Computed values

Compound, Space group, Case, Theory, Remark, Mean electron mass [m_e]
Sc₄BaO₇, "Pmmn, #59", -, PBEsol, -, 0.53
C₄H₉N₅, "C2/c, #15", "(001) biaxial strain, ε∥ = -1.5%, ε⊥ = 0", rVV10, doubtful, 3.88
In4GaP4As, I-4m2, -, mBEEF, -, 0.07
Sc2In2GaN5, R3m, -, PBEsol, -, 0.45
Al₄ZnAs₄S, "R3m, #160", biaxially strained by -2.4% in the (0001) plane, LDA, -, 0.33
Zn₃Cd₃S₂Se₄, "Pm, #6", biaxially strained by +0.8% in the (001) plane, r2SCAN, -, 0.13
Zn₂ScSbO₆, "R3, #146", -, HSE12s, -, 0.35
C₆H₂B₂Cl₂Se₄, "P1̄, #2", -, r2SCAN+D3(BJ), -, 1.21